| formula | symmetry | system | method | result |
|---|---|---|---|---|
| Ca3ZrTi2O9 | P-3m1 | - | PBEsol | harmonic mean of the directional hole effective masses 1.300 m_0 |
| minium (Pb3O4) | - | +2% isotropic strain within the (100) plane | HSE06 | calculated direct gap Eg,dir 2.074 eV |